Calculated properties

crystal, method, remark, thermochemical threshold E_th(0 K) [eV]
the gas-phase dissociative electron attachment e⁻ + Ti(OMe)3 → Ti(OMe)2 + OCH3⁻, CCSD(T)//ωB97X-D3(BJ), not checked against measurements, 3.29
the gas-phase dissociative ionization e⁻ + SF3Br → SF3 + Br⁺ + 2 e⁻, ωB97M-V//ωB97X-D3(BJ), not checked against measurements, 13.45